Computed values

a shorted capacitor of wurtzite GaN (0001) between SrO-ended SrNbO3(001) electrodes, 8 cation planes thick, cubic perovskite SrNbO3 strained to fit the film, abrupt single-domain model, planes counted from the interface that the polarization points away from by r2SCAN+rVV10 (remark: not checked against measurements; an electrode reconstructed) => out-of-plane polar cation-anion offset in cation plane 7 0.60 Å, out-of-plane polar cation-anion offset in cation plane 8 0.58 Å
silicon–carbon bond scission by the HF₂⁻ ion in water for SiC or SiCO modeled as the cluster SiF₃-CH₂CH₂SiH₃, 3 further explicit waters, etchant at 1 mol/L, associative path by ωB97M-V/C-PCM//B3LYP-D4 (remark: this method missed its lab check) => Gibbs energy of the product complex relative to the separated reactants (25 °C) -101.7 kJ/mol